DFT results

At the r2SCAN level, ordered Hf0.5Ti0.5MoSi4 [Pm] (-1.6% equibiaxial strain in (100)) shows a first-shell Ti bond distance (max.) of 2.902 angstrom and a strain along the (100) plane normal of 1.753 %.
According to PBE, ordered Hf0.5Ti0.5Si2 [F222] (at 5 gigapascals) has a first-shell Ti bond distance (max.) of 2.864 angstrom and a relative volume change of -3.324 %.